DFT results

1. BaIrGe3 (I4mm): r²SCAN shear modulus 48.0 GPa, Young's modulus 122 GPa, Poisson ratio 0.27, density 8.53 g/cm³, hydrostatic bulk modulus 89.8 GPa, universal anisotropy index 0.02
2. LaFe9Si4 (I4/mcm): r²SCAN resistivity times mean free path along worst axis 20.6 ×10⁻¹⁶ Ω m², spin polarisation of current 59 %
3. AgAl11O17 (Ama2): r²SCAN hole mass (along c) 23 m_e, hole mass (along b) 39 m_e
4. La3Mg2Ga9 (Immm): r²SCAN plasma frequency 3.08 eV, rms Fermi velocity 5.15 ×10⁵ m/s, resistivity times mean free path 30.2 ×10⁻¹⁶ Ω m², lowest plasma frequency 2.51 eV, highest plasma frequency 3.35 eV, resistivity times mean free path along best axis 26.2 ×10⁻¹⁶ Ω m²
5. K2UO4 (Pbam): r²SCAN hole mass (along c) 4.8 m_e, hole mass (along b) 5.3 m_e, hole mass (along a) 9.6 m_e
6. SrIn2S4 (Fddd): r2SCAN+rVV10 electron density of states mass 0.30 m_e, effective density of conduction states at 300 K 4.2e+18 per cm³, distance to the next conduction band 0.49 eV, hole mass 1.2 m_e, hole density of states mass 2.2 m_e, effective density of valence states at 300 K 8.1e+19 per cm³
7. SrFe2(PO4)2 (P2_1/c): r2SCAN+U largest spin moment within a sphere 3.43 μB, mean spin splitting in the top 1 eV of filled states 0.002 eV, mean spin splitting in the bottom 1 eV of empty states 0.005 eV, best other order less best altermagnet 0.3 meV per magnetic atom
8. Ag14AuAs (Amm2): r²SCAN plasma frequency 4.67 eV, rms Fermi velocity 6.90 ×10⁵ m/s, resistivity times mean free path 17.2 ×10⁻¹⁶ Ω m², lowest plasma frequency 4.57 eV, highest plasma frequency 4.73 eV, resistivity times mean free path along best axis 16.8 ×10⁻¹⁶ Ω m²
9. SrEuAg2Te2F2 (P4mm): r²SCAN electron mass (in the ab plane) 0.24 m_e, electron mass (along c) 0.33 m_e
10. Ca5Zn (P4/mmm): r²SCAN states at the Fermi level 1.14 per eV per atom
11. Ba3CrTa2O9 (C2/m): r2SCAN+U theoretical least direct gap 1.30 eV, theoretical band gap with spin-orbit coupling 1.15 eV
12. CoMn7(PO4)12 (P1): r2SCAN+U spin polarisation at Fermi level -99 %